DFT results

Crystal; Symmetry; Method; Result
tetragonal GeLaPPd₂; I4mm; r2SCAN meta-GGA; "occupation n_5d per La atom 2.1; occupied La 5d band center relative to the Fermi level -2.83 eV; occupation n_4f per La atom 0.2; occupied La 4f band center relative to the Fermi level -2.21 eV; occupation n_4d per Pd atom 9.3; occupied Pd 4d band center relative to the Fermi level -3.45 eV"
triclinic Mg₂O₈Se₃; P-1; r2SCAN meta-GGA; "occupation n_4p per Se atom 2.1; normalized first moment of the occupied Se 4p projected density of states about the VBM -4.89 eV; occupation n_2p per O atom 5.0; normalized first moment of the occupied O 2p projected density of states about the VBM -2.79 eV"
orthorhombic Ag₁₃Al₃; Amm2; r2SCAN meta-GGA; "occupation n_4d per Ag atom 9.8; occupied Ag 4d band center relative to the Fermi level -5.11 eV; occupation n_3p per Al atom 2.6; occupied Al 3p band center relative to the Fermi level -3.56 eV"
orthorhombic Ag₂La₃Pd; Cmmm; r2SCAN meta-GGA; "occupation n_5d per La atom 2.2; occupied La 5d band center relative to the Fermi level -1.83 eV; occupation n_4f per La atom 0.2; occupied La 4f band center relative to the Fermi level -1.70 eV; occupation n_4d per Pd atom 9.2; occupied Pd 4d band center relative to the Fermi level -3.34 eV"
monoclinic Cl₉InTl₃V₂; C2/m; r2SCAN+U+rVV10; "occupation n_6s per Tl atom 2.0; normalized first moment of the occupied Tl 6s projected density of states about the VBM -4.60 eV; occupation n_6p per Tl atom 0.7; occupation n_5s per In atom 1.9; normalized first moment of the occupied In 5s projected density of states about the VBM -2.37 eV; occupation n_5p per In atom 0.8"
tetragonal AsCrRh₅; P4/mmm; r2SCAN meta-GGA; "occupation n_4p per As atom 3.4; occupied As 4p band center relative to the Fermi level -5.13 eV"
monoclinic BiGaS₆V₂; P2₁/m; r2SCAN+rVV10; "occupation n_6s per Bi atom 1.9; normalized first moment of the occupied Bi 6s projected density of states about the VBM -10.77 eV; occupation n_6p per Bi atom 2.2; occupation n_4s per Ga atom 1.0; normalized first moment of the occupied Ga 4s projected density of states about the VBM -8.29 eV; occupation n_4p per Ga atom 1.7"
cobalt yellow (CoK₃N₆O₁₂); -; r2SCAN+U; "occupation n_2p per O atom 4.5; normalized first moment of the occupied O 2p projected density of states about the VBM -3.48 eV"
orthorhombic Pd₆YZn₆; Immm; r2SCAN meta-GGA; "occupation n_4d per Y atom 2.1; occupied Y 4d band center relative to the Fermi level -3.01 eV; occupation n_4d per Pd atom 9.5; occupied Pd 4d band center relative to the Fermi level -3.04 eV; occupation n_3d per Zn atom 10; occupied Zn 3d band center relative to the Fermi level -7.59 eV"
triclinic C₂₂H₁₈O₈; P-1; r2SCAN+rVV10; "occupation n_2p per C atom 2.7; normalized first moment of the occupied C 2p projected density of states about the VBM -4.40 eV; occupation n_1s per H atom 0.6; normalized first moment of the occupied H 1s projected density of states about the VBM -5.68 eV; occupation n_2p per O atom 4.7; normalized first moment of the occupied O 2p projected density of states about the VBM -3.70 eV"
tetragonal LaRuSc; P4/nmm; r2SCAN meta-GGA; "occupation n_4d per Ru atom 7.5; occupied Ru 4d band center relative to the Fermi level -2.14 eV"
orthorhombic Ce₂Ge₆Zn₃; Cmcm; r2SCAN meta-GGA; "occupation n_4s per Ge atom 1.4; occupied Ge 4s band center relative to the Fermi level -8.78 eV; occupation n_4p per Ge atom 3.0; occupied Ge 4p band center relative to the Fermi level -3.25 eV"
monoclinic Be₂F₇Na₂; C2/m; r2SCAN meta-GGA; "occupation n_2p per F atom 5.6; normalized first moment of the occupied F 2p projected density of states about the VBM -1.66 eV"
hexagonal RhSc₆Se₂; P-62m; r2SCAN meta-GGA; "occupation n_3d per Sc atom 1.9; occupied Sc 3d band center relative to the Fermi level -1.63 eV; occupation n_4d per Rh atom 8.4; occupied Rh 4d band center relative to the Fermi level -3.16 eV; occupation n_4p per Se atom 4.7; occupied Se 4p band center relative to the Fermi level -5.08 eV"
tetragonal Cu₂MgY₂; P4/mbm; r2SCAN meta-GGA; "occupation n_4d per Y atom 2.4; occupied Y 4d band center relative to the Fermi level -1.79 eV; occupation n_3d per Cu atom 9.7; occupied Cu 3d band center relative to the Fermi level -3.33 eV"
HfTi2Mn; Immm; r2SCAN meta-GGA; "occupation n_5d per Hf atom 3.2; occupied Hf 5d band center relative to the Fermi level -1.88 eV; occupation n_3d per Ti atom 2.9; occupied Ti 3d band center relative to the Fermi level -1.49 eV; occupation n_3d per Mn atom 6.0; occupied Mn 3d band center relative to the Fermi level -1.41 eV"
monoclinic FePtSb₄; P2/m; r2SCAN meta-GGA; "occupation n_5p per Sb atom 3.3; occupied Sb 5p band center relative to the Fermi level -3.26 eV"
tetragonal In₁₂La₃Y; P4/mmm; r2SCAN meta-GGA; "occupation n_5d per La atom 2.5; occupied La 5d band center relative to the Fermi level -2.07 eV; occupation n_4f per La atom 0.1; occupied La 4f band center relative to the Fermi level -1.13 eV; occupation n_4d per Y atom 2.3; occupied Y 4d band center relative to the Fermi level -2.05 eV"
tetragonal Cl₃CuH₂O₂Pb₂; I4₁/acd; r2SCAN+rVV10; "occupation n_6s per Pb atom 1.9; normalized first moment of the occupied Pb 6s projected density of states about the VBM -6.97 eV; occupation n_6p per Pb atom 1.0; normalized first moment of the occupied Pb 6p projected density of states about the VBM -4.33 eV; occupation n_3d per Cu atom 9.8; normalized first moment of the occupied Cu 3d projected density of states about the VBM -0.79 eV"
tetragonal Ga₃Pd₁₂W; P4/mmm; r2SCAN meta-GGA; "occupation n_4p per Ga atom 2.0; occupied Ga 4p band center relative to the Fermi level -3.79 eV"
Sr2Pd3AlGe4; P-4m2; r2SCAN meta-GGA; "occupation n_4d per Pd atom 9.3; occupied Pd 4d band center relative to the Fermi level -3.46 eV; occupation n_3p per Al atom 2.1; occupied Al 3p band center relative to the Fermi level -4.07 eV; occupation n_4s per Ge atom 1.5; occupied Ge 4s band center relative to the Fermi level -8.60 eV"
monoclinic Ac₂CeK₃Se₆; C2/m; r2SCAN+rVV10; "occupation n_3p per K atom 6.0; normalized first moment of the occupied K 3p projected density of states about the VBM -14.20 eV; occupation n_5d per Ce atom 1.7; occupation n_4f per Ce atom 1.2; normalized first moment of the occupied Ce 4f projected density of states about the VBM -0.21 eV; occupation n_6d per Ac atom 1.8"
triclinic Au₄InSb₂; P-1; r2SCAN meta-GGA; "occupation n_5d per Au atom 9.7; occupied Au 5d band center relative to the Fermi level -4.73 eV; occupation n_5s per In atom 1.4; occupied In 5s band center relative to the Fermi level -5.48 eV; occupation n_5p per In atom 2.0; occupied In 5p band center relative to the Fermi level -3.75 eV"
rhombohedral MnNiTe₆; R-3; r2SCAN meta-GGA; "occupation n_5p per Te atom 4.2; occupied Te 5p band center relative to the Fermi level -3.25 eV"